Calculated properties

Crystal; Space group; Case; Functional; Remark; Result
C40 CrSi₂; -; Au replacing Cr, 1 of 9 replaced; DFT-r2SCAN; -; "net spin moment of the cell 1 μB; largest spin moment on one atom 0.664 μB"
AgZn₂GaO₄; I4̄2m, No. 121; Co replacing Ag, 1 of 4 replaced; DFT-r2SCAN; doubtful: the moment doesn't fit the electron count, so bands are partly filled on this k-mesh; "net spin moment of the cell 2.949 μB; largest spin moment on one atom 2.546 μB"
FeSi-type RuSi; -; Ir replacing Ru, 25% Ir-doped; DFT-r2SCAN; doubtful; "net spin moment of the cell 0.999 μB; largest spin moment on one atom 0.285 μB"
NiC₂O₄; P2₁/c, No. 14; Cu replacing Ni, 1 of 4 replaced; DFT-r2SCAN; "not the ground state; doubtful: two programs disagree under PBEsol"; net spin moment of the cell 5 μB
MnBiVO₅; P1̄, No. 2; Sn replacing vanadium, 1 of 4 replaced; EV93; -; "net spin moment of the cell 1.004 μB; largest spin moment on one atom 4.451 μB"
1T-VS₂; -; Te replacing vanadium, 25% Te-doped; HSE12s; -; "net spin moment of the cell 4.101 μB; largest spin moment on one atom 1.806 μB"
Na₂CdPbO₄; P2/m, No. 10; neutral Na vacancy (site 1 of 2), simulation box of 32 atoms; r2SCAN+rVV10; -; "net spin moment of the cell 1 μB; largest spin moment on one atom 0.145 μB"
Ba₃Ga₃Si₂NbO₁₄; P321, No. 150; K replacing Ba, 1 of 6 replaced; DFT-PBEsol; -; "net spin moment of the cell 1 μB; largest spin moment on one atom 0.281 μB"
rhombohedral Bi2Se3; R-3m; V substituting for Bi, 1 in 14; HISS; -; "net spin moment of the cell 2 μB; largest spin moment on one atom 2.039 μB"
CdHg2S3; I-4m2; neutral Cd vacancy, 30-atom cell; r2SCAN+D4; doubtful: the moment doesn't fit the electron count, so bands are partly filled on this k-mesh; "net spin moment of the cell 0.790 μB; largest spin moment on one atom 0.061 μB"
Cd₂Zn₅S₅Se₂; R3m, No. 160; Sb replacing Se (next to 1 Cd and 3 Zn), 12.5% Sb-doped; DFT-r2SCAN; doubtful: the moment doesn't fit the electron count, so bands are partly filled on this k-mesh; "net spin moment of the cell 0.778 μB; largest spin moment on one atom 0.215 μB"
tiemannite (HgSe); -; Ti replacing Hg, 1 of 16 replaced; DFT-r2SCAN; doubtful: the moment doesn't fit the electron count, so bands are partly filled on this k-mesh; "net spin moment of the cell 1.048 μB; largest spin moment on one atom 0.937 μB"
Al₂O₃; Pm, No. 6; neutral Al vacancy (site 5 of 6), simulation box of 30 atoms; DFT (LDA); -; "net spin moment of the cell 3 μB; largest spin moment on one atom 0.560 μB"
CaCdI4; C2/m; Te substituting for I (next to 1 Ca and 2 Cd), 1 in 24; rVV10; -; "net spin moment of the cell 1 μB; largest spin moment on one atom 0.416 μB"
Ge₂MnSe₄; R3̄m, No. 166; Ta replacing Mn, 1 of 4 replaced; DFT-HSE06; -; "net spin moment of the cell 12.47 μB; largest spin moment on one atom 4.336 μB"
monoclinic As₂Te₃; -; vanadium replacing Te (site 1 of 3), 5.56% V-doped; r2SCANh; -; "net spin moment of the cell 3 μB; largest spin moment on one atom 2.569 μB"
Sr₂CuO₂Cl; R3̄m, No. 166; N replacing O, 1 of 8 replaced; r2SCAN+D4; -; "net spin moment of the cell 1 μB; largest spin moment on one atom 0.435 μB"
Ni₅Sn; R32, No. 155; neutral antisite Sn on the Ni sublattice (next to 10 Ni and 2 Sn), simulation box of 24 atoms; DFT-PBEsol; doubtful; net spin moment of the cell 0.000 μB
ScBiO₃; R3̄, No. 148; neutral Bi vacancy, simulation box of 30 atoms; DFT-r2SCAN; doubtful; "net spin moment of the cell 0.420 μB; largest spin moment on one atom 0.072 μB"
CsKCdSn; Amm2, No. 38; neutral Cs vacancy, simulation box of 32 atoms; DFT-PBEsol; doubtful: the moment doesn't fit the electron count, so bands are partly filled on this k-mesh; "net spin moment of the cell 0.728 μB; largest spin moment on one atom 0.066 μB"
MgV₂O₄; I4₁/amd, No. 141; Ni replacing vanadium, 1 of 8 replaced; DFT-r2SCAN; doubtful: the smearing may have much effect on the result; net spin moment of the cell 0.494 μB
BaTeI; C2/m; Se substituting for I, 1 in 10; DFT-PBEsol; doubtful; "net spin moment of the cell 0.442 μB; largest spin moment on one atom 0.031 μB"
Ag₂ZnSnS₄; I4̄2m, No. 121; Ru replacing Ag, 1 of 10 replaced; PBEsol+SOC; -; "net spin moment of the cell 2.949 μB; largest spin moment on one atom 1.767 μB; largest orbital moment on one atom, in size 0.148 μB"
Tl₂CrFeF₆; I4/mmm, No. 139; Zn replacing Tl, 1 of 6 replaced; DFT-PBEsol; -; "net spin moment of the cell 23.03 μB; largest spin moment on one atom 3.270 μB"
MgVI₄; R3̄m, No. 166; Ba replacing Mg, 1 of 4 replaced; rVV10; -; "net spin moment of the cell 12 μB; largest spin moment on one atom 2.803 μB"
Mn₂RuC₆N₆; P3̄1m, No. 162; neutral antisite N on the C sublattice, simulation box of 30 atoms; DFT-r2SCAN; -; "net spin moment of the cell 1 μB; largest spin moment on one atom 4.377 μB"
NaZnSO₄F; C2/c, No. 15; P replacing O (site 2 of 2), 1 of 16 replaced; DFT (LDA); -; "net spin moment of the cell 1 μB; largest spin moment on one atom 0.904 μB"
SiGe; P-6m2; neutral Ge vacancy (site 1 of 3), 36-atom cell; DFT-PBEsol; doubtful: the moment doesn't fit the electron count, so bands are partly filled on this k-mesh; "net spin moment of the cell 0.665 μB; largest spin moment on one atom 0.065 μB"
Ca3UO6; R-3; neutral H interstitial, 40-atom cell; DFT-PBEsol; -; "net spin moment of the cell 1 μB; largest spin moment on one atom 0.402 μB"
CsCrP₂S₇; C2, No. 5; Sb replacing S (site 4 of 4), 1 of 28 replaced; DFT-PBEsol; -; "net spin moment of the cell 11 μB; largest spin moment on one atom 2.663 μB"
Bi₃InSe₆; Cm, No. 8; Hf replacing Bi (site 1 of 3), 1 of 9 replaced; rVV10; doubtful: the moment doesn't fit the electron count, so bands are partly filled on this k-mesh; "net spin moment of the cell 0.777 μB; largest spin moment on one atom 0.065 μB"
chalcopyrite CuAlS₂; -; Pt replacing Cu, 1 of 8 replaced; SCAN+rVV10; -; "net spin moment of the cell 1 μB; largest spin moment on one atom 0.444 μB"